Simulation summary

With mBEEF, we obtain for BaPt<sub>4</sub>B<sub>4</sub> (space group I4/m) a density of states N(E) averaged over approximately E<sub>F</sub> ± 0.2 eV of 0.194 states/eV per atom. With PBEsol, we obtain for B<sub>3</sub>AlNAs<sub>3</sub> (space group Amm2) an E<sub>form</sub> of -0.17 eV per atom. With r²SCAN, we obtain for the (110) surface of Sc3Pd2 (space group P4/mmm) (9.2 Å film) a density of states N(E) averaged over approximately E<sub>F</sub> ± 0.2 eV of 0.902 states/eV per atom. Calculations on MnFe<sub>8</sub>Co<sub>3</sub>Ni<sub>4</sub> (space group P4mm) with AM05 (remark: doubtful) yield a density of states N(E) averaged over approximately E<sub>F</sub> ± 0.4 eV of 1.220 states/eV per atom, a spin polarization near E<sub>F</sub> of -13.06 % and a max. atomic spin moment m<sub>s</sub> of 2.522 μB. Calculations on the (11-20) surface of In4GaAsSb4 (space group R3m) (9.0 Å film) with HSEsol yield a theoretical minimum vertical band gap of 1.262 eV. With r²SCAN, we obtain for ScIn3Ga2Al4N10 (space group C2) (remark: doubtful) a reciprocal of the direction-averaged inverse hole effective mass of 1.929 m_e. Calculations on a freestanding sheet of Pt<sub>3</sub>TeS<sub>2</sub>Se<sub>3</sub> (space group Cm) (1 layer) with HSE12 (remark: doubtful) yield an electron affinity χ of 3.93 eV. Calculations on Ca6Ir6Al2Ga (space group Immm) with vdW-DF-C09 (remark: doubtful: it includes the strain energy of another functional's geometry) yield an E<sub>form</sub> of -0.59 eV per atom. With r²SCAN+SOC, we obtain for Ga<sub>3</sub>BN<sub>2</sub>P<sub>2</sub>(11-20) surface (space group P3m1) (8.3 Å film) an electron affinity χ of 4.15 eV. With r²SCAN, we obtain for Hf<sub>2</sub>Mo<sub>3</sub>Ge<sub>4</sub> (space group P2<sub>1</sub>/c) a length of lattice vector a of 6.834 Å, a length of lattice vector b of 6.843 Å and a c of 6.708 Å. Calculations on La<sub>2</sub>SnGe<sub>2</sub> (space group P4/mbm) with PET-MAD-S 1.6 (machine-learned potential) yield a bulk elastic modulus of 55 GPa. With LDA, we obtain for a freestanding sheet of ZrS<sub>2</sub>Br<sub>2</sub> (space group C2/m) (3 layers) an electron affinity χ of 4.74 eV.